- trigonal ScCsGeBr6 in P312, #149, strained +3% in shear between [11-20] and [0001]: GGA-PBEsol lowest optical phonon at the zone centre (negative if imaginary) 21.61 cm⁻¹, mean electronic relative permittivity 3.679, long-wavelength refractive index (mean over directions) 1.918
- cubic Cs3SO4F in P-43m, #215: HSE lowest optical phonon at the zone centre (negative if imaginary) 14.44 cm⁻¹